{"compound": "trigonal Y2ZrIr3", "space_group": "P-3m1", "method": "BLYP", "density of electronic states g(E) within roughly 0.2 eV on either side of the Fermi level [states/eV per atom]": 0.611}
{"compound": "cubic MnRuRhGe", "space_group": "F-43m", "method": "DFT-r2SCAN", "density of electronic states g(E) within roughly 0.2 eV on either side of the Fermi level [states/eV per atom]": 0.554, "avg. Fermi velocity v_F [10⁵ m/s]": 2.807, "spin polarization P close to the Fermi level [%]": 88.25, "largest local spin magnetic moment μ_spin [Bohr magnetons]": 3.585}
{"compound": "hexagonal HfMoC2", "space_group": "P6_3/mmc", "method": "DFT (LDA)", "density of electronic states g(E) within roughly 0.2 eV on either side of the Fermi level [states/eV per atom]": 0.034}
{"compound": "tetragonal RuCoNiAl3", "space_group": "P4mm", "method": "DFT-HSE06", "density of electronic states g(E) within roughly 0.2 eV on either side of the Fermi level [states/eV per atom]": 0.197, "G_H [GPa]": 126.4, "Young's modulus (Voigt–Reuss–Hill average) [GPa]": 311.5, "single-crystal elastic constant C11 [GPa]": 349.5, "single-crystal elastic constant C12 [GPa]": 117.9, "single-crystal elastic constant C13 [GPa]": 109.4}